Task: estimate the PET-OMat-S (machine-learned potential) result for OsAsP (space group P21212) (2 + 2 superlattice).
Answer: shear modulus (Hill average) 114.8 GPa, Young's modulus (Hill average) 285.4 GPa, Poisson's ratio (Hill average) 0.244, longitudinal speed of sound in a polycrystal 5.787 km/s, transverse speed of sound in a polycrystal 3.370 km/s and elastic Debye temperature 439.7 K